double perovskite Cs2InBiCl6 by evGW0@r2SCAN -> calculated smallest direct gap 2.786 eV
In2Al2GaN4As in Imm2, #44 by r2SCAN+D3(BJ)-ATM+SOC -> density of states within about 0.2 eV of the Fermi level 0.032 states/eV per atom
RbAg3Se2 in P-3m1, #164, cell parameters taken from CsAg3Se2 by HSE06+BSE -> binding energy of the lowest direct exciton 0.422 eV, energy of the lowest bright exciton 2.548 eV
ordered K0.75Rb0.25Cl in Cmmm, #65 by PET-MAD-S 1.6+D3(BJ) (machine-learned potential) -> volume 31.5 Å³/atom
HfAuCu4 in F-43m, at 8 GPa by DFT (PBEsol) (remark: without LO-TO splitting) -> highest zone-center phonon frequency 375 cm-1
Sc2CoRu2Ir in C2/m, #12 by r2SCAN meta-GGA -> formation energy -0.52 eV/atom
In5AsSb4 in Cm by DFT (PBEsol) -> formation energy -0.09 eV/atom
Co3Ag2Ni3 in P3m1, #156 by r2SCAN meta-GGA -> net magnetic moment 0.98 μB/atom
strontium hafnium selenide in P-1, #2, cell parameters taken from BaHfSe3 by DFT (PBEsol) (remark: doubtful: differences from other cells or methods may come from unequal k-meshes, smearings or other settings) -> lowest optical phonon at the zone centre (negative if imaginary) -57.38 cm⁻¹
2H-barium nickel trioxide by HSE06 hybrid DFT -> calculated band gap 3.25 eV
Pd2PtCu in P4/mmm, #123 by DFT (PBEsol) -> elastic Debye temperature 295.6 K
AgZn5 in P-62m by PBEsol+D3(BJ) -> density of states within about 0.2 eV of the Fermi level 0.145 states/eV per atom